{"formula": "SnMoS4", "sg": "P-6m2", "case": "+3% uniaxial strain along [0001]", "xc": "PBE+D3(BJ)", "energy relative to the unstrained cell [meV/atom]": 2.012, "uniaxial stress, positive in tension [GPa]": 1.166}
{"formula": "tin telluride (SnTe)", "case": "nanosheet, εyy = +1.5%, other strain components zero, y in-plane and ⊥ shortest lattice vector", "xc": "PBE", "energy relative to the unstrained cell [meV/atom]": 1.330, "uniaxial stress, positive in tension [N/m]": 0.629}
{"formula": "Cd3Hg2Te5", "sg": "#160", "case": "-2% (100) biaxial strain", "xc": "MACE-MPA-0 (machine-learned potential)", "energy relative to the unstrained cell [meV/atom]": 5.673, "mean in-plane stress, positive in tension [GPa]": -1.250}
{"formula": "KSrCO3F", "sg": "#187", "case": "+3% (11-20) biaxial strain", "xc": "PBE", "energy relative to the unstrained cell [meV/atom]": 6.543, "mean in-plane stress, positive in tension [GPa]": 2.212}
{"formula": "covellite copper(II) sulfide", "sg": "#194", "case": "+1.2% strain applied along the [0001] axis", "xc": "MACE-MPA-0 (machine-learned potential)", "energy relative to the unstrained cell [meV/atom]": 1.176, "uniaxial stress, positive in tension [GPa]": 1.812}
{"formula": "Bi2Te2Se", "sg": "R-3m", "case": "-4.5% biaxial strain in the (0001) plane, other dimensions held", "xc": "SevenNet-0+D3(BJ) (machine-learned potential)", "energy relative to the unstrained cell [meV/atom]": 42.68, "mean in-plane stress, positive in tension [GPa]": -5.380}
{"formula": "HfZr7N8", "sg": "#139", "case": "ε = +2% along [100], all other strain components zero", "xc": "PET-OMat-S (machine-learned potential)", "energy relative to the unstrained cell [meV/atom]": 6.728, "uniaxial stress, positive in tension [GPa]": 8.553}
{"formula": "Mn2GaAl2Ge", "sg": "P4mm", "case": "+1.6% biaxial strain in the (001) plane, other dimensions held", "xc": "PBE", "remark": "doubtful", "energy relative to the unstrained cell [meV/atom]": 5.898}
{"formula": "cubic strontium zirconate", "case": "+2% (111) biaxial strain", "xc": "rigid-ion Morse (force field)", "energy relative to the unstrained cell [meV/atom]": 9.871, "mean in-plane stress, positive in tension [GPa]": 5.419}
{"formula": "Ga2Al2PAs3", "sg": "#115", "case": "-1% (001) biaxial strain", "xc": "GFN1-xTB (tight binding)", "energy relative to the unstrained cell [meV/atom]": 1.282, "mean in-plane stress, positive in tension [GPa]": -0.926}
{"formula": "Pt2Ni2GeSi3", "sg": "Pm", "case": "-1% uniaxial strain along [100]", "xc": "PET-OMat-S (machine-learned potential)", "energy relative to the unstrained cell [meV/atom]": 0.599, "uniaxial stress, positive in tension [GPa]": -1.311}
{"formula": "tin antimonide (SnSb)", "sg": "#53", "case": "(001) in-plane biaxial strain of -3%, no out-of-plane cell relaxation", "xc": "PBE", "remark": "doubtful", "energy relative to the unstrained cell [meV/atom]": 19.39}
{"formula": "Rb2NiF6", "sg": "Fm-3m", "case": "+2% biaxial strain in the (001) plane", "xc": "PET-OMat-S+D3(BJ) (machine-learned potential)", "energy relative to the unstrained cell [meV/atom]": 1.283, "mean in-plane stress, positive in tension [GPa]": 0.604}
{"formula": "MoTeO6", "sg": "Pmn21", "case": "-1.5% biaxial strain in the (010) plane, other dimensions held", "xc": "rev-vdW-DF2", "energy relative to the unstrained cell [meV/atom]": 5.504, "mean in-plane stress, positive in tension [GPa]": -4.576}
{"formula": "Cs5ClBr4", "sg": "#87", "case": "+3% [100]/[001] shear strain", "xc": "PBEsol", "energy relative to the unstrained cell [meV/atom]": 0.399, "shear stress [GPa]": 0.094}
{"formula": "cubic strontium titanate", "sg": "#221", "case": "+0.5% strain applied along the [111] axis", "xc": "LDA", "energy relative to the unstrained cell [meV/atom]": 0.260, "uniaxial stress, positive in tension [GPa]": 1.480}